DFT results

Al3GaSb2As2 (No. 42), +1.6% equibiaxial strain in (001), other strain components zero by MACE-MPA-0 (machine-learned potential) -> energy relative to the unstrained cell 5.063 meV/atom, mean in-plane stress, positive in tension 1.852 GPa
wurtzite indium(III) arsenide (No. 186), -1% axial strain in the [1-100] direction by GFN1-xTB (tight binding) -> energy relative to the unstrained cell 0.376 meV/atom, uniaxial stress, positive in tension -0.432 GPa
HfTiSi4 (Amm2), -1% biaxial strain in the (010) plane by PET-OMAD-S (machine-learned potential) -> energy relative to the unstrained cell 2.064 meV/atom, mean in-plane stress, positive in tension -2.258 GPa
cubic barium titanium oxide, (001) plane strained biaxially by +1.5% by GGA-PBEsol -> energy relative to the unstrained cell 5.582 meV/atom, mean in-plane stress, positive in tension 4.892 GPa
barium sulphide (BaS) (No. 194), +1.6% axial strain in the [1-100] direction by GGA-PBE -> energy relative to the unstrained cell 1.284 meV/atom, uniaxial stress, positive in tension 0.784 GPa
4H-zinc(II) sulfide, (0001) plane strained biaxially by +1.2% by DFT-LDA -> energy relative to the unstrained cell 2.750 meV/atom, mean in-plane stress, positive in tension 1.902 GPa
A15 V3Ge (No. 223), (001) plane strained biaxially by -3% by PET-OMat-S (machine-learned potential) -> energy relative to the unstrained cell 17.91 meV/atom, mean in-plane stress, positive in tension -8.082 GPa
AlB2-type titanium diboride, +3.38% [0001]/[1-100] shear strain by SevenNet-0 (machine-learned potential) -> energy relative to the unstrained cell 4.623 meV/atom, shear stress 5.105 GPa
Co5Pd2 (No. 12), (100) plane strained biaxially by +3% by EAM (force field) -> energy relative to the unstrained cell 17.53 meV/atom, mean in-plane stress, positive in tension 7.350 GPa
HfTiO4 (I-4m2), +1% biaxial strain in the (110) plane by RPBE -> energy relative to the unstrained cell 1.488 meV/atom, mean in-plane stress, positive in tension 1.787 GPa
Pd4GeSi3 (No. 6), (001) plane strained biaxially by +3.6% by PET-OMat-S (machine-learned potential) -> energy relative to the unstrained cell 20.67 meV/atom, mean in-plane stress, positive in tension 5.896 GPa
Fe7Co5Ni2 (No. 10), (001) plane strained biaxially by -1% by EAM (force field) -> energy relative to the unstrained cell 1.117 meV/atom, mean in-plane stress, positive in tension -1.575 GPa
NaYAsBr (R3m), -2% biaxial strain in the (0001) plane by PET-OMAD-S (machine-learned potential) -> energy relative to the unstrained cell 5.654 meV/atom, mean in-plane stress, positive in tension -1.760 GPa
InSbTe3, sheet, +1% biaxial strain in its plane by SevenNet-l3i5 (machine-learned potential) -> energy relative to the unstrained cell 1.109 meV/atom, mean in-plane stress, positive in tension 0.548 N/m
MgZnO2 (No. 160), (0001) plane strained biaxially by +1.5% by GGA-PBE -> energy relative to the unstrained cell 4.064 meV/atom, mean in-plane stress, positive in tension 3.576 GPa
GeSi2N4 (Cc), -2.25% biaxial strain in the (001) plane by GFN1-xTB (tight binding) -> energy relative to the unstrained cell 12.38 meV/atom, mean in-plane stress, positive in tension -8.291 GPa